When C4* (star) → CCC* + C* on RuAl(100) (Al-terminated) (star-C4: three bare carbon atoms around a fourth) is calculated with RPBE//rev-vdW-DF2 (remark: not checked against measurements), the reaction energy for separately adsorbed reactants and products is -1.76 eV. We ran r2SCAN+rVV10 on the reaction Ru(cymene)(chd) → C16H21Ru* + H* (by C-H scission; Ru(cymene)(chd) = (1,3-cyclohexadiene)(p-cymene)ruthenium) at a full inhibitor layer of butanethiol (bound by BuSH → C4H9S* + ½ H2; 5.7 per nm²), less one molecule per cell, on bare Ru(0001) (1.57 nm² cell) (remark: not checked against measurements) and found that its final-state energy with products adsorbed, relative to reactants at infinite separation is -0.14 eV. We ran rev-vdW-DF2 on r2SCAN+rVV10 geometries on the reaction Si-O + H2 → Si-H + H-O of one molecule with one Si-O bond in SiO2 with an amorphous structure (one site chosen for a low-lying TS, d(Si–O) = 1.62 Å, ∠Si–O–Si = 132°, 4 O on the attacked Si, 2 Si on the leaving O) (remark: the same calculation in r2SCAN+rVV10 missed its lab check on reaction energies; a learned potential made the glass) and found that its net reaction energy E_rxn (reference: molecule in vacuum and empty glass matrix, negative values favorable) is 0.41 eV. When the reaction Ru(tmm)(CO)3 → Ru(tmm)(CO)2* + CO (Ru(tmm)(CO)3 = tricarbonyl(trimethylenemethane)ruthenium) at a full inhibitor layer of butanethiol (bound by BuSH + OH* → C4H9S* + H2O; 3.0 per nm²) on hydroxylated monoclinic ZrO2(-111) with 4.5 bridging OH nm⁻² (surface cell area 1.33 nm²) is calculated with rev-vdW-DF2//r2SCAN+rVV10 (remark: not checked against measurements), the final-state energy with products adsorbed, relative to reactants at infinite separation is 1.22 eV. We ran rev-vdW-DF2 on Ta(CH3)2Cl* → Ta(CH3)Cl* + CH3* on Si-terminated TaSi2(10-12) (remark: this method puts whole depositions too far uphill; the surface itself rearranges) and found that its reaction energy for separately adsorbed reactants and products is -0.63 eV. When the reaction CH3C(CH3)NH* → CH3C(CH3)N* + H* on Al-terminated Al3Ta(110) is calculated with r2SCAN+rVV10//rev-vdW-DF2 (remark: not checked against measurements), the reaction energy for separately adsorbed reactants and products is -0.12 eV. When the reaction CH2CO* + O* → CHCO* + OH* on the W(110) surface is calculated with r2SCAN+rVV10//rev-vdW-DF2 (remark: not checked against measurements), the reaction energy for separately adsorbed reactants and products is 0.53 eV. When *CH3N → *CH3 + *N on the Co/Si-terminated CoSi2(110) facet is calculated with rev-vdW-DF2 (remark: not checked against measurements), the reaction energy for separately adsorbed reactants and products is 0.57 eV. When the reaction AlH2(N(CH3)2)* → AlH2* + N(CH3)2* on Al-terminated θ-CuAl2(001) is calculated with optB88-vdW//rev-vdW-DF2 (remark: this method puts whole depositions too far uphill), the reaction energy for separately adsorbed reactants and products is 0.50 eV. We ran optB88-vdW//r2SCAN+rVV10 on the reaction O-H* + HfCl4 → O-HfCl3* + HCl on disordered RuO2 layer on Ru(0001), with 3.8 OH per nm² (a model of ruthenium's native oxide) (surface cell area 1.57 nm²) (remark: not checked against measurements; its electronic state is in doubt; one patch of a glass that a learned potential made) and found that its final-state energy with products adsorbed, relative to reactants at infinite separation is -0.93 eV, its reaction energy including product desorption, relative to the separated reactants is -0.48 eV and its desorption energy E_des of the gas-phase product is 0.45 eV. When Me-amd* + CH3CH2OH* → HMe-amd* + CH3CH2O* on the Ni(111) surface (HMe-amd: N,N'-dimethylacetamidine, Me-amd: N,N'-dimethylacetamidinate) is calculated with optB88-vdW//rev-vdW-DF2 (remark: not checked against measurements), the reaction energy for separately adsorbed reactants and products is -0.32 eV. When the dissociation step CH3NC(ad) → CH3(ad) + CN(ad) on β-Mo2N(001) with mixed Mo/N termination is calculated with rev-vdW-DF2 (remark: not checked against measurements), the reaction energy for separately adsorbed reactants and products is -0.23 eV. We ran rev-vdW-DF2 on the reaction Ir(MeCp)(chd)* → Ir(chd)* + (MeCp)* on Ir(111) (chd: 1,3-cyclohexadiene) (remark: this method puts whole depositions too far uphill) and found that its reaction energy for separately adsorbed reactants and products is -2.94 eV. We ran HSE06-D3(BJ)//r2SCAN+rVV10 on the reaction O-H* + MoO2Cl2 → O-MoO2Cl* + HCl at a full inhibitor layer of pyrrole (bound by pyrrole + OH* → C4H4N* + H2O; 2.7 per nm²), less one molecule per cell, on amorphous Al2O3 surface bearing 7.2 OH groups per nm² (surface cell area 1.11 nm²) (remark: not checked against measurements; one patch of a glass that a learned potential made; the slab has a lower form) and found that its final-state energy with products adsorbed, relative to reactants at infinite separation is -0.80 eV and its reaction energy including product desorption, relative to the separated reactants is -0.27 eV. When the reaction Cl* + SiHCl3 → H* + SiCl4 on (2×1)-reconstructed Si0.5Ge0.5(100) with each dimer atom capped by one Cl (surface cell area 1.22 nm²) is calculated with ωB97M-V//r2SCAN+rVV10 (remark: not checked against measurements; one random arrangement of the alloy), the final-state energy with products adsorbed, relative to reactants at infinite separation is -0.62 eV, the reaction energy including product desorption, relative to the separated reactants is -0.24 eV and the desorption energy E_des of the gas-phase product is 0.38 eV. When the reaction MoO2(CH3C(O)CC(CH3)O)(acac)* → MoO2(acac)* + CH3C(O)CC(CH3)O* on Mo(110) (acac: acetylacetonate) is calculated with rev-vdW-DF2 (remark: this method puts whole depositions too far uphill; close to its periodic image, so may depend on the cell's size), the reaction energy for separately adsorbed reactants and products is -0.93 eV. We ran rev-vdW-DF2 on Al–Cl bond cleavage in Al(CH3CH(CH2)CH3)Cl* to give Al(CH3CH(CH2)CH3)* and Cl* on Al-terminated Al3Ti(110) (remark: this method puts whole depositions too far uphill) and found that its reaction energy for separately adsorbed reactants and products is 0.26 eV. When the reaction Ti(NH3)CpCl3* → Ti(NH3)CpCl2* + Cl* on N/Ti-terminated TiN(100) is calculated with optB88-vdW//rev-vdW-DF2 (remark: this method puts whole depositions too far uphill), the reaction energy for separately adsorbed reactants and products is 0.05 eV. When splitting of chemisorbed CH2NH into adsorbed CH2N and a hydrogen adatom on Si-terminated C54-type TiSi2(111) is calculated with RPBE//rev-vdW-DF2 (remark: not checked against measurements), the reaction energy for separately adsorbed reactants and products is 0.39 eV. When the reaction Al(C2H5)2(EtCp)* → Al(C2H5)(EtCp)* + C2H5* on Al/Co-terminated CoAl(110) is calculated with rev-vdW-DF2 (remark: this method puts whole depositions too far uphill; the program warned about an electronic state), the reaction energy for separately adsorbed reactants and products is -0.40 eV. When the reaction Mg(C5H5)2(g) + H* → MgC5H5* + C5H6(g) (exchange with a surface group; the molecule's C atom bonds to the surface group's H atom, and the rest of the molecule stays on the surface) at a surface N adatom on H-passivated AlN(0001) (2×2) surface with N adatoms (1.00 nm² supercell) is calculated with rev-vdW-DF2//r2SCAN+rVV10 (remark: not checked against measurements), the E_rxn (separated products vs. separated reactants) is 0.48 eV, the energy of reaction from isolated reactants to adsorbed products, before any product desorbs is -0.06 eV and the desorption energy E_des (gaseous product) is 0.55 eV. We ran rev-vdW-DF2 on the reaction SiH3CH3* → CH3* + SiH3* on Si-terminated Mo3Si(110) (remark: not checked against measurements) and found that its reaction energy for separately adsorbed reactants and products is 0.18 eV. When the etch step *PtCl2 + *Cl → PtCl3(g) (the Pt is an adatom, and takes Cl from the terrace) on Pt(111) with 0.9 Cl/nm² on the terrace (1.07 nm² supercell) is calculated with RPBE//r2SCAN+rVV10 (remark: not checked against measurements; its electronic state is in doubt; the open-shell product is less sure), the reaction energy with the separated products as the final state is 1.88 eV and the desorption energy of the product molecule is 2.27 eV. We ran optB88-vdW//r2SCAN+rVV10 on the reaction O-H* + HfCl4 → O-HfCl3* + HCl at a full inhibitor layer of acetylacetone (enol) (bound by Hacac + OH* → C5H7O2* + H2O; 2.8 per nm²) on w-CoO(0001) with a bridging OH density of 5.7 × 10¹⁴ cm⁻² (Co native oxide model) (surface cell area 1.40 nm²) (remark: not checked against measurements; this method nearly closes the oxide's gap) and found that its reaction energy including product desorption, relative to the separated reactants is -1.16 eV.